Task: estimate the DFT-r2SCAN result for an unsaturated Si bond (back bonds to two Si and one O) near SiO₂/Si(001), model 3 (0.7 Å into the Si from interface 2, total charge +1, reaction: Si-H + H in a bond of the channel → bare Si + H2) (remark: one path at one site in one model; the H2 is bound to the site; the same calculation in HSE06 missed its lab check).
Answer: E(initial) w.r.t. isolated neutral DB + gas-phase H₂ + hole at E_VBM(Si) -0.25 eV, transition-state energy relative to the isolated neutral dangling bond, gas-phase H₂ and a hole at the Si valence-band maximum 0.75 eV and EFS relative to isolated DB⁰ + H₂(g) + h⁺ at the Si VBM 0.18 eV